DFT results

r²SCAN+U predicts that MoNd3O7 (No. 19) has a mean Bader charge (Nd) of 2.21 e, a mean Bader charge (Mo) of 2.65 e and a mean Bader charge (O) of -1.33 e.
r²SCAN predicts that Pd4Sc2GeSi (No. 38) has an elastic constant (C11) of 285 GPa, an elastic constant (C12) of 113 GPa, an elastic constant (C13) of 75.8 GPa, an elastic constant (C22) of 173 GPa, an elastic constant (C23) of 140 GPa and an elastic constant (C33) of 209 GPa.